According to revPBE0, CsK2Rb2F5 (space group C2/m) (-1% uniaxial strain along [001]) has a computed minimum direct energy gap of 8.806 eV.
According to rVV10, Pb2CdI6 (space group P-31m) (-1.5% biaxial strain in the (0001) plane) has a minimum optical phonon frequency ω_min at the Γ point (imaginary modes negative) of 18.22 cm⁻¹.
According to PET-OMat-S (machine-learned potential), ordered In0.5Al0.5P0.5As0.5 (space group Cc, No. 9) has a mean atomic volume of 25 Å3/atom.
According to r2SCAN+rVV10, Ba2MgAgAu4Zn4 (space group C2/m, No. 12) has a formation energy from the elements of -0.5 eV/atom.